First-principles data

trigonal Be1 Mn1 Se1 Te1 [No. 156] | MACE-MPA-0 (machine-learned potential) | second-order elastic constant C44 11.30 GPa | ν (Hill average) 0.339 | longitudinal acoustic velocity (polycrystalline average) 3.797 km s⁻¹ | transverse acoustic velocity vT in polycrystalline form 1.873 km s⁻¹ | elastic-constant Debye temperature TD 216.8 K
rhombohedral Cd7 Se5 Te2 [No. 160] | PET-OMAD-S (machine-learned potential) | second-order elastic constant C44 11.83 GPa | ν (Hill average) 0.365 | longitudinal acoustic velocity (polycrystalline average) 3.397 km s⁻¹ | transverse acoustic velocity vT in polycrystalline form 1.565 km s⁻¹ | elastic-constant Debye temperature TD 169.3 K